Compound & System & Functional & Remark & Shortest bond length Ru-Ru [Å] & Longest bond length Ru-Ru [Å] & Bond length Ru-Cl (to the adsorbate) [Å] \\
\hline
clean Ru(0001) & surface Ru atom (bonded to 9 Ru, and to Cl of the adsorbate; level with the adsorbate-free surface's top heavy atom; one of 2 alike) beside intact adsorbed Si(nPr)Cl3, coverage 0.99 × 10¹⁴ cm⁻² & r2SCAN+rVV10 & at best metastable, as a reacted form is lower & 2.60 & 2.74 & 2.64 \\